| Compound | Symmetry | Method | Result |
|---|---|---|---|
| Y$_{3}$N$_{2}$S | #164 | DFT-PBEsol | magnetic moment 0.00 Bohr magnetons per atom |
| TlAlTe$_{2}$ (110) | #140 | r2SCAN+rVV10 | surface energy σ 0.29 J/m^2 |